Compound	Space group	Case	Functional	Effective mass of electrons [mₑ]
Y$_2$ScInN$_4$	P2/m	-	GGA-PBE	0.28
W$_2$Mo$_2$SSe$_7$	Pm	+3% biaxial strain in the (001) plane	r2SCAN+D3(BJ)	0.67
MgGe2O5	P-1	-	LAK	0.34
ScIn$_2$GaN$_4$	P3m1	+1.2% biaxial strain in the (0001) plane	WC	0.13